crystal; space group; theory; resistivity–mean free path product along the worst axis [×10⁻¹⁶ Ω m²]
Ca₃Zn₃Ga₂; Cmcm; r2SCAN; 33.1